Simulation summary

Calculations on the gas-phase reaction Al(CH3CH(CH2)CH3)Br2 → Al(CH3CHCH2)Br2 + CH3 with optB88-vdW//PBE0-D3(BJ) (remark: not checked against measurements) yield a reaction enthalpy at 298 K of 307.3 kJ mol⁻¹.

With ωB97M(2)//PBE0-D3(BJ), we obtain for the gas-phase reaction Si(OtBu)4 + H2S → Si(OtBu)3(SH) + tBuOH (remark: not checked against measurements) a reaction enthalpy at 298 K of 64.2 kJ mol⁻¹.

Calculations on the gas-phase reaction CH3CH2CH2N(CH3)CH3 → CH3N(CH2)CH3 + C2H5 with ωB97M-V//PBE0-D3(BJ) in PySCF (remark: not checked against measurements) yield a reaction enthalpy at 298 K of 332.1 kJ mol⁻¹.

With r2SCAN-D4//PBE0-D3(BJ), we obtain for the gas-phase reaction HfH4 + H2O → HfH3(OH) + H2 (remark: not checked against measurements) a reaction enthalpy at 298 K of -216.1 kJ mol⁻¹.

With PW6B95-D3(BJ)//ωB97X-D3(BJ), we obtain for the vapor-phase conversion of TiBr₄ and SiH₂Cl₂ into TiHBr₃ and SiHBrCl₂ by exchange of ligands (remark: not checked against measurements) an enthalpy of reaction at 298 K of 90.8 kJ mol⁻¹.

With ωB97M-V//PBE0-D3(BJ), we obtain for the gas-phase reaction PH2(NMe2) → PH3 + MeN=CH2 (remark: not checked against measurements) a reaction enthalpy at 298 K of 79.8 kJ mol⁻¹, a reaction Gibbs energy, Δ_rG, at T = 298 K and p = 1 bar of 35 kJ mol⁻¹, a reaction Gibbs energy, Δ_rG, at T = 500 K and p = 1 bar of 5 kJ mol⁻¹ and a reaction Gibbs energy, Δ_rG, at T = 700 K and p = 1 bar of -24 kJ mol⁻¹.

With PW6B95-D3(BJ)//ωB97X-D3(BJ), we obtain for the gas-phase reaction HF + Si(OH)(OSiH3)3 → H2O + SiF(OSiH3)3 (second reactant: a molecular model of a lone silanol; surface modeled: silica) (remark: not checked against measurements) an enthalpy of reaction at 298 K of -41.1 kJ mol⁻¹.

With optB88-vdW//PBE0-D3(BJ), we obtain for the gas-phase reaction Al(CH3CH(CH2)CH3)2(EtCp) → Al(EtCp) + CH3CH(CH3)CH2CH2CH(CH3)CH3 (remark: not checked against measurements) a reaction enthalpy at 298 K of 30.9 kJ mol⁻¹.